According to DFT-LDA, a rutile TiO<sub>2</sub> supercell (8 formula units) containing 1 oxygen vacancy and 2 Al substituting for Ti (most stable arrangement identified, cell fully relaxed at 0 GPa) (remark: not checked against measurements; a lower form of the rutile cell exists) has an energy relative to 0.75 rutile TiO2 + 0.125 corundum Al2O3 of 235.2 meV per formula unit.